{"compound": "clean α-Al2O3(0001) slab", "system": "Si atom (bonded to 2 C and 2 N) of intact adsorbed SiMe2(NMe2)2, θ = 0.73 nm⁻²", "method": "PBEsol ΔSCF on r2SCAN+rVV10 geometries", "remark": "not checked against measurements; at best metastable, as a reacted form is lower", "core-level Si 2p3/2 binding-energy shift (relative to Si bonded to 2 N and 2 C in gaseous SiMe2(NMe2)2) [eV]": 1.50}
{"compound": "a-InGaO (In:Ga = 1:1)", "system": "In atom (bonded to 6 O; 3.78 Å from the defect) at an O vacancy (charge +2; the missing O was bonded to 2 In and 1 Ga; nearest metals In at 2.1 Å, Ga at 2.5 Å, In at 2.6 Å, In at 3.2 Å and In at 3.3 Å)", "method": "LAK on r2SCAN geometries", "remark": "such values missed their lab check, which had only other elements; a learned potential made the glass; includes a lasting rearrangement of the glass", "quadrupole coupling C_Q of ¹¹⁵In [MHz]": 180}
{"compound": "amorphous InGaZnO4", "system": "In atom (bonded to 5 O; 3.04 Å from the defect) at interstitial H (charge +1; as a hydroxyl; nearest metals Ga at 2.3 Å, In at 2.7 Å, In at 2.8 Å, Ga at 2.8 Å and In at 3.0 Å)", "method": "r2SCAN meta-GGA", "remark": "such values missed their lab check, which had only other elements; a learned potential made the glass", "quadrupole coupling C_Q of ¹¹⁵In [MHz]": 280, "field-gradient asymmetry η": 0.76}
{"compound": "amorphous In-Ga-Zn oxide (In:Ga:Zn = 1:3:2)", "system": "Zn atom (bonded to 4 O; 3.11 Å from the defect) at an O vacancy holding one H (charge -1; as H on metal; the missing O was bonded to 2 Ga and 1 Zn; nearest metals Zn at 1.2 Å, Ga at 1.8 Å, Ga at 2.2 Å, Zn at 3.1 Å and Zn at 3.6 Å)", "method": "r2SCAN meta-GGA", "remark": "such values missed their lab check; a learned potential made the glass; metals trap two of the electrons, and in HSE06 such forms are almost never as stable as charge +1; includes a lasting rearrangement of the glass", "quadrupole coupling C_Q of ⁶⁷Zn [MHz]": 27.8, "field-gradient asymmetry η": 0.86}
{"compound": "monoclinic HfO2", "space_group": "P2_1/c", "system": "interstitial Li, lowest formation energy configuration for each q", "method": "DD-r2SCAN", "remark": "not checked against measurements", "lowest principal value of the elastic dipole (positive if it expands the crystal) (charge +1, Fermi level at the valence band top) [eV]": -3.0, "middle principal value of the elastic dipole (positive if it expands the crystal) (charge +1, Fermi level at the valence band top) [eV]": 2.5, "highest principal value of the elastic dipole (positive if it expands the crystal) (charge +1, Fermi level at the valence band top) [eV]": 8.1}
{"compound": "Si-O bond cleavage in SiF3-OB(OH)2 (a borosilicate glass cluster model) by F⁻ in aqueous solution", "system": "3 extra explicit H2O, [etchant] = 1 M, associative pathway", "method": "LC-ωPBE-D3(BJ)/SMD//B3LYP-D4", "remark": "this method missed its lab check; no saddle was found, so a constrained structure stands in for it", "Gibbs energy of the first transition state relative to the separated reactants (Si-F forms, 25 °C) [kJ/mol]": 26.1}
{"compound": "sulfur at the symmetric [1-10] tilt boundary Σ3 (112) of fcc iridium", "system": "on Ir sites, solute coverage 1.38 atoms/nm²", "method": "PBEsol + SOC + Landauer transport", "remark": "the same calculation in r2SCAN missed its lab check on pure metals' clean boundaries; may not be converged", "specific resistance added to the clean boundary's [fΩ m²]": 0.047, "specific resistance [fΩ m²]": 0.648, "mean electron reflection probability [%]": 55.2, "Landauer conductance per area [×10¹⁵ S/m²]": 0.8513}
{"compound": "W solute at the Σ11 (113)/[1-10] symmetrical tilt grain boundary of bcc Mo", "system": "solute swapped for a Mo atom 2.7 Å from the plane of the boundary, one per 0.99 nm² of boundary area", "method": "r2SCAN meta-GGA", "remark": "this method missed its lab check", "segregation energy from a substitutional site in bulk Mo (negative if bound) [eV]": 0.03}
{"compound": "SiMe3Cl adsorbed on β-Si3N4(0001) with 6.0 F and 6.0 NH per nm²", "system": "undissociated, 0.67 molecules/nm²", "method": "RPA+rSE@PBEsol//r2SCAN+rVV10", "remark": "not checked against measurements", "adsorption energy (negative if bound) [eV]": -0.42}
{"compound": "a free-standing (110) film of 10 cation layers cut from zinc blende (F-43m) ZnO", "system": "indexed on a 4.5 × 4.5 × 4.5 Å cell, bare", "method": "r2SCAN on r2SCAN+rVV10 geometries", "remark": "not checked against measurements", "surface energy (mean of both faces) [J/m²]": 1.16, "energy relative to the bulk wurtzite (P63mc) phase [meV per cation]": 228.2, "energy of the crystal that it was cut from relative to the bulk wurtzite (P63mc) phase [meV per cation]": 17.6, "magnitude of the difference between its faces' vacuum levels [eV]": 0.00}
{"compound": "the gas-phase dissociation Si(iPr)Cl3 → Si(iPr)Cl2 + Cl", "method": "B2GP-PLYP-D3(BJ)//ωB97X-D3(BJ)", "remark": "not checked against measurements", "bond dissociation energy at 0 K [eV]": 4.74}
{"compound": "SiCl2N(CH3)2* → SiClN(CH3)2* + Cl* on the Si-terminated TaSi2(10-12) surface", "method": "harmonic transition-state theory on r2SCAN+rVV10//rev-vdW-DF2", "remark": "the same calculation in rev-vdW-DF2 missed its lab check on barriers; the barrier may be far too high, as the path may not begin at the reactant's lowest pose", "log10 of the forward rate constant in s⁻¹ (200 °C)": 5.2, "log10 of the forward rate constant in s⁻¹ (300 °C)": 6.6, "log10 of the forward rate constant in s⁻¹ (400 °C)": 7.6, "log10 of the backward rate constant in s⁻¹ (300 °C, per site at unit coverages)": 4.5}
{"compound": "bare Pnma-NiSi(010) (shortest cell edge along b)", "system": "O atom (bonded to C, and to Si of the surface; O-C 1.27 Å, O-surface Si 1.78 Å) of intact adsorbed W(CO)6, θ = 0.89 nm⁻²", "method": "r2SCAN ΔSCF on r2SCAN+rVV10 geometries", "remark": "its lab check passed, but had no case like this; the thin slab distorts; the surface is metastable, as it has a lower form; a bond of the surface opens", "core-level O 1s binding energy (from the Fermi level, calibrated to one measured line) [eV]": 532.41}
{"compound": "Cl substituting for Sc at the Σ3 (112)[1-10] symmetric tilt grain boundary in L12 Al3Sc", "system": "one solute atom per 1.64 nm²", "method": "DFT (PBEsol)", "remark": "not checked against measurements", "segregation energy from a substitutional site in bulk Al3Sc (negative if bound) (most stable site) [eV]": -1.60}
{"compound": "clean NiAl(110) surface after uptake of 4.3 Br atoms/nm²", "system": "A = 0.92 nm² per surface cell", "method": "RPBE//r2SCAN+rVV10", "remark": "r2SCAN+rVV10 missed its lab check on level shifts", "work function [eV]": 4.19, "change in work function from the unmodified surface [eV]": -0.43}
{"compound": "the gas-phase ion-pair formation e⁻ + InHBr → InH⁺ + Br⁻ + e⁻", "method": "r2SCAN-D4//ωB97X-D3(BJ)", "remark": "not checked against measurements", "thermochemical threshold energy at 0 K [eV]": 7.02}